DFT results

According to PBEsol, FePtPdNi in I4̄m2 (remark: without LO-TO splitting) has a top optical phonon of 238 cm-1.
At the PET-OMAD-S (machine-learned potential) level, Sr2CaAg3 in P-3m1 (remark: without LO-TO splitting) shows a top optical phonon of 161 cm-1.